Computed values

At the r2SCAN-L level, LaSc3N4 in P4/mmm (on the lattice of YSc3N4) shows a density of states N(E) averaged over approximately E_F ± 0.2 eV of 0.142 states/eV per atom.
At the HISS level, La2ZnAgGe2 in P-6m2 shows a density of states N(E) averaged over approximately E_F ± 0.2 eV of 0.623 states/eV per atom.
At the AM05 level, Mg2LaAs2 in P-3m1 shows a density of states N(E) averaged over approximately E_F ± 0.2 eV of 0.379 states/eV per atom.
At the HSEsol level, Sc6Ga2O in Fm-3m (on the lattice of Sc6Al2O) shows a density of states N(E) averaged over approximately E_F ± 0.2 eV of 0.828 states/eV per atom.